{"formula": "NiTe", "sg": "R-3m", "xc": "LDA", "enthalpy of formation [eV atom⁻¹]": -0.04, "experimental value": "NiTe (P63/mmc): formation enthalpy -38 kJ/mol (298 K)"}
{"formula": "Nb6CN2", "sg": "P-31m", "xc": "r2SCAN", "average volume per atom [Å³/atom]": 13.6}
{"formula": "Mg2ZnO3", "sg": "P-3m1", "case": "neutral vacancy on the Zn sublattice, biaxially strained by +3% in the (0001) plane ({111} in cubic notation), cell of 24 atoms, elemental reference states", "xc": "LDA", "remark": "doubtful: it includes the strain energy of another functional's geometry", "E_form [eV]": 5.62}
{"formula": "In2AlPAs2", "sg": "Imm2", "case": "(010) surface, 18.7 Å film", "xc": "HSE06@PBE", "EA [eV]": 3.76}
{"formula": "Ga2CS", "sg": "R3m", "xc": "PET-MAD-S 1.6 (machine-learned potential)", "C44 [GPa]": 39.41}
{"formula": "VSi2", "case": "(0001) film, about 11 Å thick, with Mo for the outermost V", "xc": "PBE", "remark": "doubtful", "density of states within about 0.2 eV of the Fermi energy [states/eV per atom]": 0.573}
{"formula": "tetragonal HfO2", "case": "(101) facet, 11.9 Å thin film", "xc": "PBEsol", "E_vac − E_VBM [eV]": 6.78}
{"formula": "Ta2NbAl9", "sg": "Fmmm", "case": "vanadium substituting for Ta, site fraction 1/6", "xc": "PBE", "energy of substitution [eV]": 0.18}
{"formula": "Nb3W", "sg": "Fm-3m", "xc": "PBE", "average volume per atom [Å³/atom]": 17.5}
{"formula": "W2Si3Ge", "sg": "Amm2", "case": "(010) surface, 9.1 Å film", "xc": "r2SCAN+rVV10", "remark": "doubtful: it includes the strain energy of another functional's geometry", "surface energy [J/m^2]": 2.53}
{"formula": "Si", "sg": "Ia-3", "case": "(001) surface, 13.3 Å film, hydrogen-capped", "xc": "HSE06", "E_vac − E_VBM [eV]": 4.55}
{"formula": "MoNiSi", "case": "film, in (110) orientation,, ca. 10 Å thick, in the ordered crystal's own setting, outermost Mo sites occupied by Nb", "xc": "PW91", "density of states within about 0.2 eV of the Fermi energy [states/eV per atom]": 0.987, "electron spin polarization in an energy window around E_F [%]": 12.89, "largest atomic spin magnetic moment [μB]": 0.707}
{"formula": "RhCo4Ni2", "sg": "R3m", "case": "(11-20) surface, 6.4 Å film", "xc": "SevenNet-l3i5 (machine-learned potential)", "surface energy [J/m^2]": 2.55}
{"formula": "CsKPdBr4", "sg": "Pmmm", "case": "neutral Pd vacancy, 28-atom cell, from the pure elements", "xc": "r2SCAN", "remark": "doubtful: it includes the strain energy of another functional's geometry", "E_form [eV]": 2.88}
{"formula": "InGa2Al2As5", "sg": "Cm", "case": "neutral As vacancy (next to 1 Al and 3 In), 30-atom cell, from the pure elements", "xc": "SCAN", "remark": "doubtful: it includes the strain energy of another functional's geometry", "E_form [eV]": 2.35}
{"formula": "B1 PbSe", "case": "Bi substituting for Se, site fraction 1/16", "xc": "MACE-MPA-0 (machine-learned potential)", "energy of substitution [eV]": 1.81}
{"formula": "CdI2-type MgBr2", "case": "2D sheet, 2 layers thick", "xc": "PBE+D3(BJ)", "mean nearest-neighbor separation [angstrom]": 2.674, "height difference Δz between the highest and lowest atoms [angstrom]": 9.333, "mean interlayer distance [angstrom]": 6.300}
{"formula": "InGaAlP3", "sg": "Cm", "case": "(010) facet, 8.0 Å thin film", "xc": "WC", "computed minimum vertical band gap [eV]": 1.542}
{"formula": "TiSiO4", "sg": "Pmn2_1", "xc": "SevenNet-l3i5 (machine-learned potential)", "average volume per atom [Å³/atom]": 9.3}
{"formula": "Ga2PSb", "sg": "P3m1", "case": "(11-20) surface, 4.1 Å film", "xc": "PBE", "E_vac − E_VBM [eV]": 5.32}
{"formula": "Cs2H4AsPO8", "sg": "Pm", "xc": "MACE-MPA-0 (machine-learned potential)", "Γ-point frequency of the computational cell's topmost phonon branch [1/cm]": 2921}
{"formula": "Na3K2F5", "sg": "R-3m", "case": "neutral H at an interstitial site, supercell of 30 atoms", "xc": "PBE", "net spin magnetization integrated over the cell [μB]": 1, "largest atomic spin magnetic moment [μB]": 0.362}
{"formula": "HfTiO4", "sg": "P21", "case": "(001) surface, 5.0 Å film", "xc": "MS2", "E_vac − E_VBM [eV]": 4.77}
{"formula": "HInO2", "sg": "Pmn2_1", "case": "(100) facet, 9.9 Å thin film", "xc": "PBEsol", "E_vac − E_VBM [eV]": 6.54}